Crystal; Symmetry; Theory; Result
Pd3Pt4In; I4/mmm, #139; r²SCAN; "electrons per atom (filled shells, Pd 4d) 9.2; band centre from the Fermi level (filled shells, Pd 4d) -2.78 eV; electrons per atom (filled shells, Pt 5d) 9.0; band centre from the Fermi level (filled shells, Pt 5d) -3.00 eV; electrons per atom (filled shells, In 5s) 1.1; band centre from the Fermi level (filled shells, In 5s) -6.75 eV"
C6H6AgClN4O4; P-1; r2SCAN+rVV10; "electrons per atom (filled shells, N 2p) 3.4; band centre from the valence band top (filled shells, N 2p) -5.91 eV; electrons per atom (filled shells, H 1s) 0.6; band centre from the valence band top (filled shells, H 1s) -7.74 eV; electrons per atom (filled shells, Cl 3p) 1.4; band centre from the valence band top (filled shells, Cl 3p) -8.83 eV"
Zr3Ru4Ga; P4/mmm, #123; r²SCAN; "electrons per atom (filled shells, Ga 4p) 2.1; band centre from the Fermi level (filled shells, Ga 4p) -3.58 eV"
Bi3O4Cl; C2/c; r²SCAN; "electrons per atom (filled shells, Bi 6s) 1.7; band centre from the valence band top (filled shells, Bi 6s) -8.10 eV; electrons per atom (filled shells, Bi 6p) 1.4; band centre from the valence band top (filled shells, Bi 6p) -3.34 eV; electrons per atom (filled shells, O 2p) 5.0; band centre from the valence band top (filled shells, O 2p) -2.39 eV"
ZrVIr; Imma, #74; r²SCAN; "electrons per atom (filled shells, Zr 4d) 3.1; band centre from the Fermi level (filled shells, Zr 4d) -2.33 eV; electrons per atom (filled shells, V 3d) 3.9; band centre from the Fermi level (filled shells, V 3d) -1.87 eV; electrons per atom (filled shells, Ir 5d) 7.9; band centre from the Fermi level (filled shells, Ir 5d) -3.67 eV"
LuAgW2O8; C2/m, #12; r²SCAN; "electrons per atom (filled shells, Ag 4d) 9.9; band centre from the valence band top (filled shells, Ag 4d) -1.12 eV; electrons per atom (filled shells, Lu 5d) 1.1; band centre from the valence band top (filled shells, Lu 5d) -3.81 eV; electrons per atom (filled shells, Lu 4f) 14; band centre from the valence band top (filled shells, Lu 4f) -2.35 eV"
LaAg2SnGe; I4mm, #107; r²SCAN; "electrons per atom (filled shells, Ge 4p) 3.1; band centre from the Fermi level (filled shells, Ge 4p) -2.98 eV"
ZrSnO4; Cmmm, #65; r²SCAN; "electrons per atom (filled shells, O 2p) 5.0; band centre from the valence band top (filled shells, O 2p) -2.30 eV"
Np2AmO6; P-3m1, #164; r2SCAN+U; "electrons per atom (filled shells, Np 6d) 1.4; band centre from the Fermi level (filled shells, Np 6d) -4.49 eV; electrons per atom (filled shells, Np 5f) 3.7; band centre from the Fermi level (filled shells, Np 5f) -1.36 eV; electrons per atom (filled shells, Am 6d) 1.2; band centre from the Fermi level (filled shells, Am 6d) -4.32 eV"
Cs4VCl6; P4/mnc; r2SCAN+U+rVV10; "electrons per atom (filled shells, Cs 5p) 6.0; band centre from the valence band top (filled shells, Cs 5p) -8.22 eV; electrons per atom (filled shells, V 3d) 3.6; band centre from the valence band top (filled shells, V 3d) -0.77 eV; electrons per atom (filled shells, Cl 3p) 5.7; band centre from the valence band top (filled shells, Cl 3p) -2.99 eV"
Ti3ZnGa2; P4/mmm, #123; r²SCAN; "electrons per atom (filled shells, Ti 3d) 3.0; band centre from the Fermi level (filled shells, Ti 3d) -1.66 eV; electrons per atom (filled shells, Zn 3d) 9.9; band centre from the Fermi level (filled shells, Zn 3d) -7.28 eV; electrons per atom (filled shells, Ga 4s) 1.1; band centre from the Fermi level (filled shells, Ga 4s) -7.05 eV"
V5Si3N; P63/mcm, #193; r²SCAN; "electrons per atom (filled shells, V 3d) 4.0; band centre from the Fermi level (filled shells, V 3d) -2.41 eV; electrons per atom (filled shells, Si 3p) 3.0; band centre from the Fermi level (filled shells, Si 3p) -4.02 eV; electrons per atom (filled shells, N 2p) 4.0; band centre from the Fermi level (filled shells, N 2p) -6.01 eV"
Cr2S3 (dichromium trisulfide); P-3, #147; r²SCAN; "electrons per atom (filled shells, Cr 3d) 4.7; band centre from the valence band top (filled shells, Cr 3d) -2.24 eV; electrons per atom (filled shells, S 3p) 4.7; band centre from the valence band top (filled shells, S 3p) -3.05 eV"
LaAg2PuO2Se2; P4mm, #99; r²SCAN; "electrons per atom (filled shells, Pu 6d) 1.3; band centre from the valence band top (filled shells, Pu 6d) -4.44 eV; electrons per atom (filled shells, Pu 5f) 5.2; band centre from the valence band top (filled shells, Pu 5f) -0.75 eV; electrons per atom (filled shells, O 2p) 4.7; band centre from the valence band top (filled shells, O 2p) -4.24 eV"
Tl3Mn2ScTe6; C2/m; r2SCAN+rVV10; "electrons per atom (filled shells, Tl 6s) 1.8; band centre from the Fermi level (filled shells, Tl 6s) -5.09 eV; electrons per atom (filled shells, Tl 6p) 1.2; electrons per atom (filled shells, Mn 3d) 5.4; band centre from the Fermi level (filled shells, Mn 3d) -3.41 eV; electrons per atom (filled shells, Sc 3d) 1.7"
Ra3Y2Cu2PtO10; C2/m; r2SCAN+U; "electrons per atom (filled shells, Y 4d) 1.2; band centre from the valence band top (filled shells, Y 4d) -2.82 eV; electrons per atom (filled shells, Cu 3d) 9.3; band centre from the valence band top (filled shells, Cu 3d) -3.90 eV; electrons per atom (filled shells, Pt 5d) 7.7; band centre from the valence band top (filled shells, Pt 5d) -3.64 eV"
Cs2LaCeS4; P-3m1, #164; r2SCAN+rVV10; "electrons per atom (filled shells, Ce 4f) 1.2; band centre from the valence band top (filled shells, Ce 4f) -0.31 eV; electrons per atom (filled shells, S 3p) 4.9; band centre from the valence band top (filled shells, S 3p) -2.94 eV"
LuTiO3Cl; C2/m, #12; r²SCAN; "electrons per atom (filled shells, O 2p) 4.9; band centre from the valence band top (filled shells, O 2p) -2.04 eV; electrons per atom (filled shells, Cl 3p) 5.4; band centre from the valence band top (filled shells, Cl 3p) -1.68 eV"
In2Ta3Te6; R32, #155; r2SCAN+rVV10; "electrons per atom (filled shells, In 5s) 1.8; band centre from the Fermi level (filled shells, In 5s) -4.03 eV; electrons per atom (filled shells, In 5p) 1.3; electrons per atom (filled shells, Ta 5d) 4.2; band centre from the Fermi level (filled shells, Ta 5d) -2.27 eV; electrons per atom (filled shells, Te 5s) 1.7"
Fr2TlFeO4; I-4, #82; r2SCAN+U; "electrons per atom (filled shells, O 2p) 5.1; band centre from the valence band top (filled shells, O 2p) -1.71 eV"
FeSn(BO3)2; P-1; r2SCAN+U; "electrons per atom (filled shells, B 2p) 1.0; band centre from the valence band top (filled shells, B 2p) -6.39 eV; electrons per atom (filled shells, O 2p) 5.0; band centre from the valence band top (filled shells, O 2p) -4.78 eV"
Y2PtZn3; Pmm2, #25; r²SCAN; "electrons per atom (filled shells, Y 4d) 2.4; band centre from the Fermi level (filled shells, Y 4d) -2.29 eV; electrons per atom (filled shells, Pt 5d) 9.1; band centre from the Fermi level (filled shells, Pt 5d) -3.41 eV; electrons per atom (filled shells, Zn 3d) 9.9; band centre from the Fermi level (filled shells, Zn 3d) -7.34 eV"
Sc3RhGa2AlGe2; Amm2; r²SCAN; "electrons per atom (filled shells, Sc 3d) 1.9; band centre from the Fermi level (filled shells, Sc 3d) -2.41 eV; electrons per atom (filled shells, Rh 4d) 8.4; band centre from the Fermi level (filled shells, Rh 4d) -3.25 eV; electrons per atom (filled shells, Ga 4s) 1.0; band centre from the Fermi level (filled shells, Ga 4s) -7.53 eV"
Y10Ge3Sb3; P-62m, #189; r²SCAN; "electrons per atom (filled shells, Y 4d) 2.1; band centre from the Fermi level (filled shells, Y 4d) -1.95 eV; electrons per atom (filled shells, Ge 4s) 1.4; band centre from the Fermi level (filled shells, Ge 4s) -8.43 eV; electrons per atom (filled shells, Ge 4p) 3.2; band centre from the Fermi level (filled shells, Ge 4p) -2.21 eV"
Hf2FeRu; P4/mmm, #123; r²SCAN; "electrons per atom (filled shells, Hf 5d) 3.0; band centre from the Fermi level (filled shells, Hf 5d) -2.61 eV; electrons per atom (filled shells, Fe 3d) 6.9; band centre from the Fermi level (filled shells, Fe 3d) -1.53 eV; electrons per atom (filled shells, Ru 4d) 7.4; band centre from the Fermi level (filled shells, Ru 4d) -2.84 eV"
RbGaPaBr6; P-31c, #163; r2SCAN+rVV10; "electrons per atom (filled shells, Pa 5f) 1.8; band centre from the valence band top (filled shells, Pa 5f) -1.26 eV; electrons per atom (filled shells, Br 4p) 5.3; band centre from the valence band top (filled shells, Br 4p) -3.42 eV"
RaPb3Cl8; Pm-3m, #221; r2SCAN+rVV10; "electrons per atom (filled shells, Pb 6s) 2.0; band centre from the valence band top (filled shells, Pb 6s) -5.76 eV; electrons per atom (filled shells, Pb 6p) 1.2; electrons per atom (filled shells, Cl 3p) 5.6; band centre from the valence band top (filled shells, Cl 3p) -1.36 eV"
LiTl3U3Se8; R-3m, #166; r2SCAN+rVV10; "electrons per atom (filled shells, Tl 6s) 1.9; band centre from the valence band top (filled shells, Tl 6s) -4.96 eV; electrons per atom (filled shells, Tl 6p) 0.9; electrons per atom (filled shells, U 6d) 2.4; electrons per atom (filled shells, U 5f) 2.9; band centre from the valence band top (filled shells, U 5f) -0.87 eV"
Y2V4Zn3N3; C2/c; r²SCAN; "electrons per atom (filled shells, N 2p) 4.1; band centre from the Fermi level (filled shells, N 2p) -5.44 eV"
K2HgZn2Se4; C2/m, #12; r2SCAN+rVV10; "electrons per atom (filled shells, K 3p) 6.0; band centre from the valence band top (filled shells, K 3p) -14.21 eV; electrons per atom (filled shells, Hg 5d) 10; band centre from the valence band top (filled shells, Hg 5d) -6.81 eV; electrons per atom (filled shells, Zn 3d) 10; band centre from the valence band top (filled shells, Zn 3d) -6.96 eV"
C9H9N3O2S2; P-1, #2; r2SCAN+rVV10; "electrons per atom (filled shells, N 2p) 3.4; band centre from the valence band top (filled shells, N 2p) -4.55 eV; electrons per atom (filled shells, S 3p) 2.6; band centre from the valence band top (filled shells, S 3p) -4.57 eV"
TaOSCl7; Pnma, #62; r2SCAN+rVV10; "electrons per atom (filled shells, Cl 3p) 5.2; band centre from the valence band top (filled shells, Cl 3p) -1.74 eV"